DFT results

C12H8O3 in P-1 | r2SCAN+SOC | SOC-induced valence-band spin splitting 0.00 meV | linear spin-splitting coefficient for holes 0.00 eV Å | spin splitting of the conduction band 0.00 meV | conduction-band spin-splitting coefficient α 0.00 eV Å
C16H18Cs2N4O12V2 in P-1 | r2SCAN+rVV10 | in-plane effective electron mass m*e,∥ 0.82 mₑ | n-type DOS effective mass 2.2 mₑ | effective density of states in the conduction band at room temperature 8e+19 per cm³ | energy separation between the two lowest conduction bands 0.80 eV | hole effective mass mh* 3.1 mₑ | mh* (∥ layers) 2.7 mₑ
TlSc(SeO4)2 in C2/m | DFT (r2SCAN) | Se 4p PDOS per atom integrated over occupied states 1.4 | selenium 4p band centre (filled states only, valence band top at zero) -5.48 eV | O 2p PDOS per atom integrated over occupied states 4.9 | oxygen 2p band centre (filled states only, valence band top at zero) -2.30 eV
LaCuMnSe3 in P21/m | DFT (r2SCAN) | electron effective mass along a direction 4° from [100] 0.39 mₑ | conduction-band effective mass along b 0.58 mₑ | me* (4° from c*) 2.5 mₑ
Zn2Cr2O7 in Cm | r2SCAN+U | CBM effective mass 5.10 mₑ
ordered Hf0.5Zr2.5Si2 in P4/m | DFT (r2SCAN) | calculated band gap with SOC 0.00 eV
Ca3ScPd4 in P4/mmm | DFT (r2SCAN) | small-sphere absorption in water over the 400–700 nm range 39 μm²/μm³ | small-sphere absorption in water over the 700–1350 nm range 4.0 μm²/μm³
Sr6As2PSe in P21/c | hybrid DFT (HSE06) | calculated band gap Eg 0.00 eV